First-principles data

We ran DFT (PBE) on a (010) film of ZrNi (about 15 Å thick, with Ti for the outermost Zr) and found that its D(E) averaged from about 0.2 eV below to about 0.2 eV above EF is 1.010 states/eV per atom. We ran DFT (PBEsol) on a (001)-oriented C49-TiSi2 surface (thickness t = 5.3 Å) and found that its D(E) averaged from about 0.2 eV below to about 0.2 eV above EF is 0.509 states/eV per atom. When the (0001) surface of LiHg3 (P63/mmc) (9.4 Å film) is calculated with WC, the D(E) averaged from about 0.2 eV below to about 0.2 eV above EF is 0.324 states/eV per atom. We ran DFT (PBE) on the (111) surface of LaB6 (Pm-3m) (7.2 Å film) (remark: doubtful) and found that its D(E) averaged from about 0.2 eV below to about 0.2 eV above EF is 0.101 states/eV per atom.